First-principles data

| formula | method | remark | result |
|---|---|---|---|
| decomposition of surface-bound CHCOH to surface-bound CHCO and hydrogen adatom on Cu(111) | harmonic transition-state theory on RPBE//rev-vdW-DF2 | a much lower path may exist | base-10 logarithm of the forward reaction rate constant in s⁻¹ at 200 °C 3.0; base-10 logarithm of the forward reaction rate constant in s⁻¹ at 300 °C 5.0; base-10 logarithm of the forward reaction rate constant in s⁻¹ at 400 °C 6.5; log10 k$_{b}$ (s⁻¹ per site, unit coverages) at 300 °C 0.0; log10 of the reaction probability per gas-surface collision at 300 °C -3.3 |
| the reaction cyclo[CCHCHCHCHCH]* → CHCHCHCHCHC* on Si-terminated tetragonal MoSi2(112) | harmonic transition-state theory on rev-vdW-DF2 | this method missed its lab check on barriers; the surface itself rearranges; a much lower path may exist | base-10 logarithm of the forward reaction rate constant in s⁻¹ at 200 °C -11.4; base-10 logarithm of the forward reaction rate constant in s⁻¹ at 300 °C -7.3; base-10 logarithm of the forward reaction rate constant in s⁻¹ at 400 °C -4.4; log10(k$_{rev}$/s⁻¹) at 300 °C -0.6 |
| the reaction CH3CN* → CH2CN* + H* on N/Ti-terminated TiN(100) | harmonic transition-state theory on r2SCAN+rVV10//rev-vdW-DF2 | the same calculation in rev-vdW-DF2 missed its lab check on barriers | base-10 logarithm of the forward reaction rate constant in s⁻¹ at 200 °C 2.7; base-10 logarithm of the forward reaction rate constant in s⁻¹ at 300 °C 4.3; base-10 logarithm of the forward reaction rate constant in s⁻¹ at 400 °C 5.4; log10 k$_{b}$ (s⁻¹ per site, unit coverages) at 300 °C 2.2; log10 of the reaction probability per gas-surface collision at 300 °C -4.8 |
| the reaction Al(CH3CH(CH2)CH3)2Cl* → Al(CH3CH(CH2)CH3)Cl* + CH3CH(CH2)CH3* on Al/Sc-terminated Al3Sc(111) | harmonic transition-state theory on rev-vdW-DF2 | this method missed its lab check on barriers | base-10 logarithm of the forward reaction rate constant in s⁻¹ at 200 °C 6.3; base-10 logarithm of the forward reaction rate constant in s⁻¹ at 300 °C 7.4; base-10 logarithm of the forward reaction rate constant in s⁻¹ at 400 °C 8.2; log10 k$_{b}$ (s⁻¹ per site, unit coverages) at 300 °C 6.7; log10 of the reaction probability per gas-surface collision at 300 °C 0.0 |